compound	symmetry	system	theory	calculated max. energy gap near EF [eV]	calculated occupied-unoccupied gap [eV]	net spin magnetisation per cell [μ_B]	largest single-site spin moment (m_max) [μ_B]	measured
CdFe2O4	I41/amd	neutral O interstitial, 28-atom cell	HISS	3.851	3.851	0.000	4.255	CdFe2O4 (Fd-3m): band gap 2.3 eV (n-type electrode)
BaZn2Si2O7	Cmcm, No. 63	Sb_Si center, 1 of 4 replaced	M06-SX	2.301	1.597	1	0.302	-